* L21 ZnCo2Ge: PBEsol density 9.378 g/cm³, mean distance to the nearest neighbour 2.450 Å, lattice constant a 5.659 Å, mean distance from the Zn site to its 8 nearest neighbours 2.450 Å [experimental value: a = 5.74 Å (MnCu2Al type)]
* orthorhombic Sr2ScNbO6 (#25): rSCAN (remark: doubtful) hole mass (harmonic mean over directions) 1.488 m_e